Calculated properties

LDA gives PdAu2Zn (I-4m2) a density of states within about 0.2 eV of the Fermi level of 0.252 states/eV per atom and a mean Fermi velocity of 10.63 10⁵ m/s. PBEsol predicts that YIrP2 (I-4m2) (on the lattice of YNiP2) has a density of states within about 0.2 eV of the Fermi level of 0.455 states/eV per atom and a mean Fermi velocity of 4.557 10⁵ m/s. LDA (VWN) predicts that IrRhZnAl (#216) has a density of states within about 0.2 eV of the Fermi level of 0.255 states/eV per atom and a mean Fermi velocity of 8.987 10⁵ m/s. r2SCAN gives Ru$_{2}$Si (#189) a density of states within about 0.2 eV of the Fermi level of 0.665 states/eV per atom.